r²SCAN gives Al6 Ca3 Li1 O12 (#35) a ΔE_f of -3.12 eV/atom.
r²SCAN+rVV10 gives erbium trichloride (ErCl3) (#12) a ΔE_f of -2.67 eV/atom. Experimentally, ErCl3 (γ) has a formation enthalpy of -231.8 kcal/mol (298 K).
r²SCAN+rVV10 predicts that Si2TeS3 (C2) has a net spin moment of 0.00 μB/atom.
r²SCAN's bands fitted to HSE06's (with spin-orbit coupling) gives MgZnAsI (P-3m1) (temperature: 900, bands: hse06, carriers: electrons, doping: 19) an input bandgap (HSE06+SOC) of 1.45 eV.
HSE predicts that O3 Pd1 Sr1 (#62) (carriers: electrons) has a minimum eigenvalue of the electron effective mass tensor at the HSE06 level of 0.74 m_0, a m_e* (HSE06, heaviest direction) of 0.88 m_0, an assured electron DOS mass m_de calculated with the HSE06 hybrid functional of 2.24 m_0, a HSE06 Fermi surface complexity factor for electrons of 9.6, an assured electron complexity factor (HSE06) of 4.5 and a minimum same-k energy spacing from the lowest conduction band to the next near the conduction band minimum in HSE06 of 0.00 eV.
r²SCAN gives Hf2 Ir2 Pt1 Sb3 Sc1 (#156) a modulus of rigidity of 72 GPa and a Young's modulus of elasticity of 186 GPa.
GGA-PBEsol gives a (112)-oriented Al1 Hf2 O8 Ta1 surface (#121) a surface formation energy of 1.27 J/m^2.
r²SCAN+rVV10 predicts that a (100)-oriented Be4 Mg1 Se5 surface (#36) has a surface formation energy of 0.58 J/m^2.
r²SCAN gives In4GaN5 (I-4) a net spin moment of 0.00 μB/atom.
r²SCAN+rVV10 gives ruthenia (RuO2) (#60) a theoretical density of 7.18 g/cm3, a signed distance to the hull of all other phases (positive above) of 46 meV/atom, an E_coh per atom of 5.32 eV/atom and a DOS at E_F of 0.20 per eV per atom. When RuO2 (P42/mnm) is measured, the cohesive energy is 5.02 eV per atom (heats of formation). When RuO2 (tetragonal, P42/mnm) is measured, the density is 6970 kg/m³ (298 K).
r²SCAN+rVV10 gives Ru1 Sn1 Zn1 Zr1 (#216) a volume of 17.0 Å^3/atom.
Boltzmann transport with scattering in proportion to the density of states (r²SCAN's bands fitted to HSE06's, with spin-orbit coupling) gives KHf2SbSe6 (P-31m) (temperature: 600, bands: hse06, doping: 21) a Seebeck coefficient at 600 K and an electron concentration of 10²¹ cm⁻³ with a scattering rate proportional to the density of states of -126 uV/K and a p-type Seebeck coefficient S (p = 10²¹ cm⁻³, T = 600 K, τ⁻¹ ∝ DOS) of 119 uV/K.
r²SCAN, with independent particles predicts that Si6 Ta2 W1 (#21) has an extinction coefficient k of the film at 365 nm of 2.60 and a n (film, λ = 365 nm) of 3.99.
evGW0 gives Mg2 N2 Zn1 (#194) a theoretical band gap of 1.80 eV.
Meep, on r²SCAN+rVV10 gives Si4 Ta1 W1 (#123) an ER of the wire-grid polarizer (WGP) at 365 nm of 60.2 dB and a wire-grid transmittance T at λ = 365 nm of 58 %.
r²SCAN predicts that Cu4 Mg1 P2 (#166) has a v_F (rms) of 5.96 10⁵ m/s, an a-axis plasma energy ħω_p of 3.18 eV, a plasma frequency along the b axis of 3.18 eV and a plasma frequency along the c axis of 2.99 eV.
r²SCAN gives a (100)-oriented Ca1 Co4 Cu3 O12 surface (#204) a surface formation energy of 1.37 J/m^2.
r²SCAN gives Ge4 Ir4 Nb2 Ta1 V1 (#6) a ΔE_f of -0.53 eV/atom.
r²SCAN predicts that zirconium sulfocarbide MAX phase has a theoretical density of 6.06 g/cm3, a signed distance to the hull of all other phases (positive above) of -55 meV/atom, an E_coh per atom of 7.03 eV/atom and a DOS at E_F of 0.17 per eV per atom. In experiments on it, the density is 6.2 g/cm³.
r²SCAN gives O6 Si1 Sr1 Te1 (#149) an electronic part of the relative permittivity (ε_el) of 3.12, a lowest optical phonon frequency at Γ of 128 cm⁻¹ and a highest zone-centre phonon wavenumber with the longitudinal-optical (LO) correction of 826 cm⁻¹.
GGA-PBEsol gives Fe2 Ir2 Si1 Ti2 Zn1 (#166) a theoretical density of 11.26 g/cm3, a signed distance to the hull of all other phases (positive above) of 55 meV/atom and a DOS at E_F of 0.06 per eV per atom.
phonons alone in PBEsol, with the spins held in order, at 300 K predicts that Fe1 Ni2 O4 (#227) has an electron-phonon resistivity ρ_e-ph at T = 300 K of 316.43 μΩ-cm and a phonon-limited electron MFP at 300 K of 0.9 nm.
PBEsol, with HSE06's band energies gives zincblende gallium monophosphide an acoustic-phonon contribution to the hole resistivity, to the nearest 5% of 30 %, a hole momentum relaxation time of 73 fs, a hole mobility along the highest-mobility axis (full matrix elements) of 260 cm²/Vs, an absolute value of the Seebeck coefficient S at p = 10¹⁸ cm⁻³ (p-type, same model) of 430 uV/K, a hole density-of-states effective mass (HSE06 bands) of 0.87 m_0 and a weighted hole mobility μ(m*_DOS/m_e)^(3/2) of 210 cm²/Vs.
HSE predicts that N2 Sn1 Zr1 (#166) has a volume of 14.1 Å^3/atom.